First-principles data

PBEsol run on polar orthorhombic (Pca21) ZrO2 with Sc on 6.25% of the cation sites and W on 3.12% of the cation sites, stress-free, one quasi-random Zr29Sc2WO64 cell, single domain, axis 1 the long one and 3 along the polarization as counted from fluorite (remark: not checked against measurements) finished: elastic constant C11 = 344 GPa, elastic constant C22 = 366 GPa, elastic constant C33 = 357 GPa, elastic constant C23 = 121 GPa, elastic constant C13 = 103 GPa, elastic constant C12 = 135 GPa